{"formula": "antipolar orthorhombic (Pbca) ZrO2 with N on 1.56% of the anion sites and H on 1.56% of the anion sites", "case": "stress-free, Zr32O62NH cell", "xc": "r2SCAN+rVV10", "effective coordination number of H": 2.8, "mean bond length of H [Å]": 2.183}